AlTa3N6 (space group P-4m2); r²SCAN; energy of formation -1.03 eV per atom
BPF6 (space group Cm); r²SCAN+rVV10; energy of formation -2.59 eV per atom
YGa4N5 (space group R3m, #160); r²SCAN; energy of formation -0.78 eV per atom
LaV2Ag (space group Cmmm); r²SCAN; energy of formation 0.13 eV per atom
Hg3(BH4)2Te2 (space group C2, #5); r²SCAN+rVV10; energy of formation 0.01 eV per atom
B17C5 (space group P1, #1); r²SCAN; energy of formation -0.10 eV per atom
La2FeS4 (space group Fd-3m, #227); r²SCAN+rVV10; energy of formation -1.72 eV per atom
PbAuScO5 (space group P2_12_12_1, #19), without spin polarization; r²SCAN+rVV10; energy of formation -1.68 eV per atom
ScSnSbS5 (space group Pnma, #62); r²SCAN+rVV10; energy of formation -0.93 eV per atom
Fe2CoNi5Al4 (space group P-3m1, #164); r²SCAN; energy of formation -0.45 eV per atom
Be3Zn3P4 (space group Pmm2, #25); r²SCAN; energy of formation -0.26 eV per atom
Al6B (space group P-3m1); r²SCAN; energy of formation 0.01 eV per atom